Simulation summary

r²SCAN on HSE06 geometries gives a complex of an aluminum-on-hafnium substitution and an yttrium-on-hafnium substitution in baddeleyite-type HfO<sub>2</sub> (charge -1, spin 1/2, about C1 symmetry, nucleus: O with 1 Al at 1.88 Å, 1 Hf at 2.14 Å and 1 Y at 2.53 Å, with the most spin) (remark: this charge is never the stable one) an e²qQ/h for ¹⁷O of -8.37 MHz and a N↑ − N↓ in the atom's Voronoi cell of 0.510 electrons.